{"compound": "CsRb2Au3Sb2", "space_group": "#166", "system": "on the lattice of CsK2Au3Sb2", "method": "r2SCAN meta-GGA", "theoretical smallest direct gap [eV]": 1.398}
{"compound": "SiClF3", "space_group": "#36", "system": "at 3 GPa", "method": "DFT-LDA", "mean electron effective mass [electron masses]": 0.95}
{"compound": "HfRhIn5", "space_group": "#123", "system": "at 2 GPa", "method": "DFT-LDA", "density of states within about 0.2 eV of the Fermi level [states/eV per atom]": 0.401}
{"compound": "SrOsFeSe6", "space_group": "P-31m", "method": "mBEEF", "remark": "not the ground state; doubtful: it includes the strain energy of another functional's geometry", "formation energy [eV per atom]": -0.35}